{"compound": "Ag₃Cu₃Pt", "space_group": "No. 63", "method": "PBEsol", "energy of mixing from Ag3Cu4 and Ag3Pt4 in the I4/mmm structure [meV/atom]": -54.38}